First-principles data

At the HISS level, missing O atom with N added, near the boundary of amorphous SiO2 on amorphous InGaZnO4 (model 2) (depth in a-InGaZnO4 = 0.5 Å, relative to interface 1) (remark: one site in one model; shallow levels aren't counted; the passivant doesn't stay bonded at the defect; includes a wider rearrangement of the stack; a more oxidized form may be more stable; a charge that is stable in HSE06 wasn't tried in r2SCAN) shows a stable charge state at the VBM of amorphous InGaZnO4 of 5 e.

At the HISS level, interstitial F near the interface of amorphous Al2O3 on amorphous InGaZnO4 (6.3 Å into the amorphous InGaZnO4 from interface 2, bonded to 2 In at charge +1, bonded to 2 In + 1 Zn at charge -1) (remark: one site in one model; shallow levels aren't counted; includes a wider rearrangement of the stack; the defect moves or rebonds away from this site; its depth differs with its charge) shows a stable charge state at the VBM of amorphous InGaZnO4 of 1 e and a charge state of lowest formation energy at the conduction band minimum of amorphous InGaZnO4 of -1 e.